First-principles data

formula & symmetry & theory & effective mass of electrons [m_0] \\
\hline
BrF2Tl3 & P-6m2 & GGA-PBE & 0.47 \\